Simulation summary

bare Pt(111), surface Pt atom (bonded to 9 Pt, and to Al of the adsorbate; 0.1 Å above the adsorbate-free surface's top heavy atom; one of 2 alike) beside the adsorbed product of the step AlMe2(OiPr) → AlMe(OiPr)* + Me*, coverage 0.94 per nm²
functional: r²SCAN ΔSCF on r²SCAN+rVV10 geometries
remark: its lab check passed, but had no case like this; the program warned about the relaxation's electronic state; the product may have lower forms
EB(Pt 4f7/2) (EF = 0, calibrated to one experimental line): 71.09 eV
Pt 4f7/2 BE shift from the substrate signal: 0.02 eV
ΔBE_initial(Pt 4f7/2) vs. substrate peak: -0.33 eV
screening component of the substrate-referenced platinum 4f7/2 binding-energy shift: 0.35 eV